{"compound": "Hf₅CN₄", "space_group": "Immm", "method": "PW91", "remark": "doubtful: it includes the strain energy of another functional's geometry", "E_f [eV/atom]": -1.80}
{"compound": "Ni₃Cu", "space_group": "Pm-3m", "method": "MACE-MPA-0 (machine-learned potential)", "mixing enthalpy (reference states: Ni and Cu, both in space group Fm-3m) [meV atom⁻¹]": 43.57}
{"compound": "SnPb₅Se₆", "space_group": "P2/m", "system": "In_Pb defect (site 3 of 3), on 1 of 10 sublattice sites", "method": "DFT-PBE", "substitutional energy [eV]": 0.54}
{"compound": "TiNbO4", "space_group": "Cmmm", "system": "(100) surface, 13.2 Å film", "method": "DFT-PBEsol", "work function Φ [eV]": 4.79}
{"compound": "NbZrCN", "space_group": "P4/mmm", "method": "DFT-r2SCAN", "electronic DOS in a window of about ±0.4 eV centered on the Fermi energy [states/eV per atom]": 0.360}
{"compound": "AlScY₂N₄", "space_group": "R-3m", "system": "Al_Sc⁰ defect, 32-atom supercell, referenced to the pure elements", "method": "DFT (LDA)", "formation enthalpy [eV]": 2.56}
{"compound": "Sn₂NbS₆", "space_group": "P-3m1", "system": "Se_S defect (site 1 of 3), on 1 of 24 sublattice sites", "method": "DFT (LDA)", "electronic DOS in a window of about ±0.4 eV centered on the Fermi energy [states/eV per atom]": 0.262}
{"compound": "(11-20) SnGeSTe surface", "space_group": "R3m", "system": "8.2 Å thick layer", "method": "HSE06@PBE", "calculated smallest valence-to-conduction band gap at the same k-point [eV]": 1.204}
{"compound": "Ti₂GeSi₃", "space_group": "C2", "system": "Zr_Ti defect (next to 3 Ge and 7 Si), on 1 of 12 sublattice sites", "method": "DFT-PBE", "electronic DOS in a window of about ±0.4 eV centered on the Fermi energy [states/eV per atom]": 0.362}
{"compound": "Cd₂SeTe", "space_group": "R3m", "system": "V_Cd⁰ defect (next to 1 Se and 3 Te), supercell size: 28 atoms", "method": "DFT-PBEsol", "remark": "doubtful: the moment doesn't fit the electron count, so bands are partly filled on this k-mesh", "calculated largest energy gap near the Fermi level [eV]": 0.211, "calculated HOMO-LUMO gap [eV]": 0.000}
{"compound": "Sn₃Si₂", "space_group": "R-3m", "system": "V_Sn⁰ defect (site 3 of 3), supercell size: 30 atoms", "method": "DFT-PBE", "electronic DOS in a window of about ±0.4 eV centered on the Fermi energy [states/eV per atom]": 0.236}
{"compound": "L12 TaIr3", "space_group": "Pm-3m", "system": "neutral Ta vacancy, 32-atom cell", "method": "DFT-r2SCAN", "electronic DOS in a window of about ±0.4 eV centered on the Fermi energy [states/eV per atom]": 0.598}
{"compound": "GaIn₄As₅", "space_group": "Imm2", "method": "DFT-PBEsol", "volume per atom [Å³ per atom]": 27.1}
{"compound": "MoW₃S₈", "space_group": "P-6m2", "system": "vanadium-for-Mo substitution, on 1 of 4 sublattice sites", "method": "optB88-vdW", "remark": "doubtful: it includes the strain energy of another functional's geometry", "substitutional energy [eV]": 0.01}
{"compound": "6R-calcium disilicide", "space_group": "R-3m", "system": "Sn_Si defect (site 1 of 2), on 1 of 16 sublattice sites", "method": "PET-OMat-S (machine-learned potential)", "substitutional energy [eV]": 0.50}
{"compound": "Al₂GaInSc₈N₁₂", "space_group": "P-1", "system": "V_Sc⁰ defect (site 1 of 4), 24-atom supercell, referenced to the pure elements", "method": "DFT-r2SCAN", "formation enthalpy [eV]": 9.70}